* InGaAl2Sb2As2 [P2, monoclinic], 1 + 1 superlattice: HSE06 (remark: doubtful: it includes the strain energy of another functional's geometry) formation energy 0.0 eV per atom
* CrCu3 [Pm-3m]: PBEsol+DMFT (remark: not the ground state) largest lasting moment of a d shell in the paramagnet 4.144 μB, largest instantaneous moment of a d shell 4.253 μB